Calculated properties

free-standing (011) slab of nonpolar orthorhombic (Pbcn) ZrO$_{2}$ with 12 cation layers, indexed with a = 5.0 Å, b = 5.6 Å, c = 5.2 Å, no adsorbates by r2SCAN+rVV10 (remark: not checked against measurements; the Pbcn crystal isn't quite a minimum; the film left that phase as it relaxed, and what it became depends on the search) => average cation Bader charge in cation layer 1 from the surface (averaged over both surfaces) 2.57 e, average cation Bader charge in cation layer 2 from the surface (averaged over both surfaces) 2.66 e, average cation Bader charge in cation layer 3 from the surface (averaged over both surfaces) 2.67 e, average cation Bader charge in cation layer 4 from the surface (averaged over both surfaces) 2.68 e, average cation Bader charge in cation layer 5 from the surface (averaged over both surfaces) 2.68 e, average cation Bader charge in cation layer 6 from the surface (averaged over both surfaces) 2.68 e
gas-phase reaction NbBr4 → NbBr3 + Br by ωB97M-V//PBE0-D3(BJ) (remark: not checked against measurements) => enthalpy change for the reaction at 298 K 321.0 kJ/mol